First-principles data

Formula, Case, Functional, Remark, Result
unsupported 5-cation-layer (111) slab cleaved from ferroelectric o-Hf0.5Zr0.5O2 (Pca21), "polar axis c, Hf and Zr in alternate planes, with 2 × (F⁻ added on the positive face and O replaced by F on the negative face) per 45 Å² cell", r2SCAN on r2SCAN+rVV10 geometries, not checked against measurements; it may have no barrier to the lower form; only metastable, vacuum level of the positively polarized surface relative to the negatively polarized surface 0.12 eV
unsupported 5-cation-layer (111) slab cleaved from ferroelectric o-ZrO2 (Pca21), "polar axis c, with 4 H2O taken up on each face per 46 Å² cell", r2SCAN+rVV10, not checked against measurements; some molecules are loosely bound and turn easily; sensitive to the arrangement of H, vacuum level of the positively polarized surface relative to the negatively polarized surface -3.08 eV; shift in bulk-based ionization potential from the bare-slab value (averaged over both surfaces) -0.72 eV
unsupported 5-cation-layer (111) slab cleaved from ferroelectric o-HfO2 (Pca21), "polar axis c, with 2 × (O replaced by 2 F) on each face per 45 Å² cell", r2SCAN+rVV10, not checked against measurements; it may have no barrier to the lower form; only metastable, vacuum level of the positively polarized surface relative to the negatively polarized surface -1.66 eV; shift in bulk-based ionization potential from the bare-slab value (averaged over both surfaces) 1.67 eV